Computed values

SiCl2 on the (211) surface of rhodium precovered with 23.4 silicon atoms per nm² (periodic surface cell of 1.07 square nanometres) was studied in rev-vdW-DF2 (remark: the surface itself rearranges; the layer rearranges into a lower form than its reference; an adsorbed state may be short-lived; the layer has a lower arrangement that the search missed), where its net Bader charge on the adsorbate equals -0.19 e, its work function change on adsorption equals 0.25 eV and its highest harmonic wavenumber of the adsorbate equals 504 cm-1.

CH2CC on Ir(211) was studied in rev-vdW-DF2, where its net Bader charge on the adsorbate equals -0.53 e, its work function change on adsorption (one adsorbate per 1.09 nm²) equals -0.31 eV and its highest harmonic wavenumber of the adsorbate equals 3098 cm-1.

Within r2SCAN+rVV10, Sn(NMe2)4 adsorbed on a free monolayer of MoS2 (coverage 0.72 per nm², intact) is found to have a net Bader charge on the adsorbate of 0.04 e and a vacuum level shift on adsorption of -0.44 eV.

Within r2SCAN+rVV10, SiHMe3 adsorbed on TiN(111), with a full layer of O in the places of the next N (1.08 intact molecules per nm²) (remark: an idealized termination) is found to have a net Bader charge on the adsorbate of 0.01 e and a work function change on adsorption of 0.22 eV.

Within r2SCAN+rVV10, adsorbed atomic oxygen on (0001)-oriented Ru bearing a complete hydrogen adlayer in fcc hollows (θ = 0.99 nm⁻²) (remark: at best metastable, as a reacted form is lower in r2SCAN+rVV10; a bond of the surface opens) is found to have a net Bader charge on the adsorbate of -0.86 e, a work function change on adsorption of 0.12 eV and a magnitude of the adsorbate's Hirshfeld spin moment of 0.00 μB.

Within rev-vdW-DF2, Mo/N-terminated β-Mo2N(001) with adsorbed MoH2 is found to have a net Bader charge on the adsorbate of -0.48 e, a work function change on adsorption (one adsorbate per 1.08 nm²) of -0.10 eV and a highest harmonic wavenumber of the adsorbate of 1355 cm-1.

AlCl3 adsorbed at the bare (10-10) facet of GaN (1.01 intact molecules per nm²) was studied in r2SCAN+rVV10 (remark: at best metastable, as a reacted form is lower in r2SCAN+rVV10), where its net Bader charge on the adsorbate equals 0.22 e and its vacuum level shift on adsorption equals 0.66 eV.

Within rev-vdW-DF2, Mo(CH3C(CH2)(CH3)N) adsorbed on Mo(111) is found to have a net Bader charge on the adsorbate of -0.90 e, a work function change on adsorption (one adsorbate per 1.2 nm²) of -0.40 eV and a highest harmonic wavenumber of the adsorbate of 3011 cm-1.